DFT results

geikielite (MgTiO₃) was studied in DFT (r2SCAN), where its effective mass of electrons equals 5.28 m₀. MgBe₂S₃ (Cc, No. 9) (carriers: electrons) was studied in HSE06 with spin-orbit coupling where it matters, over all directions, where its effective mass of electrons equals 0.40 m₀. Within r²SCAN+rVV10, ordered Ga₀.₇₅Al₀.₂₅N (Pm, No. 6) is found to have an effective mass of electrons of 0.23 m₀. BaNb₂O₆ (Pmma, No. 51) was studied in HSE06 with spin-orbit coupling where it matters, over all directions, where its effective mass of electrons equals 0.66 m₀. Within HSE06 with spin-orbit coupling where it matters, over all directions, Sr₄In₆O₁₃ (Iba2, No. 45) is found to have an effective mass of electrons of 0.35 m₀. Within DFT (r2SCAN), MgIn₂GeN₄ (Pmn2₁, No. 31) is found to have an effective mass of electrons of 0.16 m₀. Within DFT (r2SCAN), Li2BeSiO4 (Pc) is found to have an effective mass of electrons of 0.58 m₀. Within r²SCAN, without spin-orbit coupling, over all directions, TlSmS2 (R-3m) is found to have an effective mass of electrons of 0.90 m₀. CaZnSi₂O₆ clinopyroxene was studied in HSE06 with spin-orbit coupling where it matters, over all directions, where its effective mass of electrons equals 0.42 m₀. Within HSE06 with spin-orbit coupling where it matters, over all directions, CaTa2O6 (Pnma) is found to have an effective mass of electrons of 1.59 m₀. Within HSE06 with spin-orbit coupling where it matters, over all directions, LaTaON₂ (Fmmm, No. 69) is found to have an effective mass of electrons of 0.33 m₀. Within r²SCAN, without spin-orbit coupling, over all directions, Zn2BeO3 (Imm2) is found to have an effective mass of electrons of 0.32 m₀. Within r²SCAN, over all directions, Bi₃AsTe₆ (R3m, No. 160) is found to have an effective mass of electrons of 0.31 m₀. Ruddlesden-Popper Sr2TiO4 (I4/mmm) was studied in HSE06 with spin-orbit coupling where it matters, over all directions, where its effective mass of electrons equals 0.63 m₀. Rb₂SnO₂S (Cmcm, No. 63) was studied in r²SCAN+rVV10, without spin-orbit coupling, over all directions, where its effective mass of electrons equals 0.39 m₀. Within HSE06 with spin-orbit coupling where it matters, over all directions, Lu₃SbO₇ (Cmcm, No. 63) is found to have an effective mass of electrons of 0.44 m₀. Within r²SCAN+rVV10, without spin-orbit coupling, over all directions, Cd₃BeSe₄ (I4̄2m, No. 121) is found to have an effective mass of electrons of 0.14 m₀. Within r²SCAN+rVV10, LiCl (P63mc) is found to have an effective mass of electrons of 0.53 m₀. Within r²SCAN+rVV10, without spin-orbit coupling, over all directions, SiTeS (P2₁/c, No. 14) is found to have an effective mass of electrons of 0.70 m₀. AlTaO₄ (C2/m, No. 12) was studied in HSE06 with spin-orbit coupling where it matters, over all directions, where its effective mass of electrons equals 1.31 m₀. orthorhombic YInO₃ was studied in HSE06 with spin-orbit coupling where it matters, over all directions, where its effective mass of electrons equals 0.39 m₀. Within HSE06 with spin-orbit coupling where it matters, over all directions, Ti3GeO8 (Immm) is found to have an effective mass of electrons of 0.99 m₀. ZnTiNb₂O₈ (P2, No. 3) was studied in r²SCAN+rVV10, without spin-orbit coupling, over all directions, where its effective mass of electrons equals 3.51 m₀. Within r²SCAN, without spin-orbit coupling, over all directions, ZnAlAsS (Pmm2, No. 25) is found to have an effective mass of electrons of 0.30 m₀.